First-principles data

BaPd2Sn2 (space group C2/m) by r2SCAN => E_form -0.75 eV per atom